First-principles data

DFT-r2SCAN predicts that Ca₃Al₂TiSi₃O₁₃F₂ (P1̄) has a 3p-projected electron count per Al site in the occupied bands of 0.6, a VBM-referenced center of mass of the occupied Al 3p partial DOS of -4.77 eV, a 3d-projected electron count per Ti site in the occupied bands of 1.9, a VBM-referenced center of mass of the occupied Ti 3d partial DOS of -2.99 eV, a 3p-projected electron count per Si site in the occupied bands of 0.9 and a VBM-referenced center of mass of the occupied Si 3p partial DOS of -3.91 eV.
r²SCAN+U gives NiMn₂Fe₃(PO₄)₆ (P1) a local magnetic moment on Ni of 1.32 μB.
r²SCAN+rVV10 shifted to the HSE06 gap gives K₃TiCl₇ (Cm) a refractive index at 589 nm at 19° to the c axis of 1.84, a refractive index along the b axis at 589 nm of 1.89 and a real part of the refractive index at 589 nm with the electric field 38° off the a axis of 1.90.
DFT-r2SCAN predicts that 3R-CaSi₂ has a reflectance at 450 nm of 47 %, a reflectance at 550 nm of 43 %, a reflectance at 633 nm of 39 % and a reflectance at 650 nm of 39 %.
r²SCAN+rVV10 gives RbCrSnSe₄ (Pm) a magnitude of the Cr spin magnetic moment with spin-orbit coupling of 2.91 μB.
DFT-r2SCAN gives Ti₄CrRh₃ (P4/mmm) an electronic density of states at the Fermi level N(EF) of 0.79 per eV per atom.
DFT-r2SCAN predicts that LaMgAg4Zn2 (R-3m) has a formation energy per atom of -0.2 eV/atom.
DFT-r2SCAN gives Rb₃In(OH)₆ (R3̄c) an in-plane (ab) hole effective mass of 11 mₑ and an effective hole mass along the crystallographic c axis of 4.0 mₑ.